First-principles data

According to RPBE, Cl on Si's site near Si on Ti's site in TiSi2 (Fddd) (with a the shortest axis and c the longest) (remark: not checked against measurements) has a formation energy relative to that of off-center Cl on Ti's site of -0.54 eV.